DFT results

According to PET-OMat-S (machine-learned potential), lithium chloride [P6_3mc] has a total energy with respect to the NaCl-type structure of -24.59 meV/atom.

At the DFT (PBEsol) level, NV6 [P-31m] (same cell size and shape as Mn6N) shows a nearest-neighbor distance averaged over all atoms of 1.849 Å and an average first-shell bond length around the V site of 1.849 Å.

According to DFT (PBEsol), Bi3CoLa2Rh4 [P-4m2] has a bulk modulus of 119 GPa.

According to DFT (r2SCAN), Ga3SbSe4Te2 [Cm] (ε_[100] = +0.8%, uniaxial) has a theoretical energy gap of 0.92 eV.

As measured, MgBr2 (P-3m1) has a density of 3.72 g/cm³ (given as specific gravity). According to DFT (r2SCAN), magnesium bromide [I-42d] has a density of 3.043 g/cm^3, a nearest-neighbor distance averaged over all atoms of 2.505 Å, a unit cell dimension a of 5.975 Å, a c of 11.26 Å and a mean bond length between the Mg site and its 4 nearest neighbours of 2.505 Å.

According to DFT (PBEsol), Cu4LaMg2Sm [P-6m2] (ε_[0001] = -0.5%, uniaxial) has an average volume per atom of 19.5 Å³ per atom.

According to DFT (PBEsol), Cl6MoNi [R-3] has a bulk modulus of 38 GPa.

At the revTPSS level, MoTiCSi [R3m] (remark: doubtful: it includes the strain energy of another functional's geometry) shows an E_f of -0.50 eV per atom.